BaCuBSe3 in C2/m
functional: PBEsol
remark: without LO-TO splitting
top optical phonon: 729 cm⁻¹

Sc3Hf4Zr4 in Immm
functional: PBEsol
remark: without LO-TO splitting
top optical phonon: 190 cm⁻¹

Sr5AgZn4 in P4/mmm
functional: PBEsol
remark: without LO-TO splitting
top optical phonon: 121 cm⁻¹

FeTi2Si2 in P4/mbm
functional: MACE-MPA-0 (machine-learned potential)
remark: without LO-TO splitting
top optical phonon: 429 cm⁻¹

Ti6RuCu5 in Cmm2
functional: PET-MAD-S 1.6 (machine-learned potential)
remark: without LO-TO splitting
top optical phonon: 281 cm⁻¹

BeZnS2 in Cm
functional: PBEsol
remark: without LO-TO splitting
top optical phonon: 567 cm⁻¹

ZrCr6Ge6 in P6/mmm
functional: PET-OMat-S (machine-learned potential)
remark: without LO-TO splitting
top optical phonon: 328 cm⁻¹

SrCaNI in R-3m
functional: PBEsol
remark: without LO-TO splitting
top optical phonon: 438 cm⁻¹

Nb5Ru3 in P4/mmm
functional: PET-OMAD-S (machine-learned potential)
remark: without LO-TO splitting
top optical phonon: 229 cm⁻¹

Ta2WMn in P4/mmm
functional: PBEsol
remark: without LO-TO splitting
top optical phonon: 267 cm⁻¹

InSn3 in I4/mmm
functional: PET-MAD-S 1.6 (machine-learned potential)
remark: doubtful: it relaxed to a cell whose proportions differ from the given one's by over 8%; without LO-TO splitting
top optical phonon: 106 cm⁻¹

TaNi4Al5 in P4/mmm
functional: PET-OMat-S (machine-learned potential)
remark: without LO-TO splitting
top optical phonon: 347 cm⁻¹

AuSnAs in P3m1
functional: SevenNet-0 (machine-learned potential)
remark: without LO-TO splitting
top optical phonon: 107 cm⁻¹

TiV in P4/nmm
functional: MACE-MPA-0 (machine-learned potential)
remark: without LO-TO splitting
top optical phonon: 247 cm⁻¹

AuCu4 in I4/mmm
functional: EAM (force field)
remark: doubtful: it relaxed to a cell whose proportions differ from the given one's by over 8%; without LO-TO splitting
top optical phonon: 256 cm⁻¹

TlInF3 in I4/mmm
functional: SevenNet-l3i5 (machine-learned potential)
remark: without LO-TO splitting
top optical phonon: 393 cm⁻¹

TiNb2Mo4Al in R-3m
functional: PBEsol
remark: without LO-TO splitting
top optical phonon: 316 cm⁻¹

Zr2Ni4ZnAl in P-3m1
functional: PBEsol
remark: without LO-TO splitting
top optical phonon: 359 cm⁻¹

Sc4Ir2Pt in R-3m
functional: PET-MAD-S 1.6 (machine-learned potential)
remark: without LO-TO splitting
top optical phonon: 274 cm⁻¹

Mo2SSe2Te in C2/m
functional: rVV10
remark: without LO-TO splitting
top optical phonon: 377 cm⁻¹

Sc4Co2Cu in R-3m
functional: MACE-MPA-0 (machine-learned potential)
remark: without LO-TO splitting
top optical phonon: 199 cm⁻¹

Hf5Co4Zn in P4/mmm
functional: MACE-MPA-0 (machine-learned potential)
remark: without LO-TO splitting
top optical phonon: 165 cm⁻¹

Ba2HfS2Se2 in I4/mmm
functional: PET-OMat-S (machine-learned potential)
remark: without LO-TO splitting
top optical phonon: 324 cm⁻¹

Zr3Co2Cu3 in P-62m
functional: PBEsol
remark: without LO-TO splitting
top optical phonon: 228 cm⁻¹

Sc4ZrAg5 in P4/mmm
functional: PBEsol
remark: without LO-TO splitting
top optical phonon: 221 cm⁻¹

Zn2Sn2GeO8 in C2/m
functional: MACE-MPA-0 (machine-learned potential)
remark: without LO-TO splitting
top optical phonon: 649 cm⁻¹

CaScPt2Ga2 in P-3m1
functional: PET-OMAD-S (machine-learned potential)
remark: without LO-TO splitting
top optical phonon: 231 cm⁻¹

Y3PtZn3Si2 in P-62m
functional: PET-OMAD-S (machine-learned potential)
remark: without LO-TO splitting
top optical phonon: 306 cm⁻¹

CaYIr2Ga in Imm2
functional: PBEsol
remark: without LO-TO splitting
top optical phonon: 233 cm⁻¹

CsKS in P4/nmm
functional: PBEsol
remark: without LO-TO splitting
top optical phonon: 187 cm⁻¹

YNb2O6 in C2/m
functional: SevenNet-0 (machine-learned potential)
remark: without LO-TO splitting
top optical phonon: 662 cm⁻¹

InAl2P2Sb in I-4m2
functional: PBEsol
remark: without LO-TO splitting
top optical phonon: 394 cm⁻¹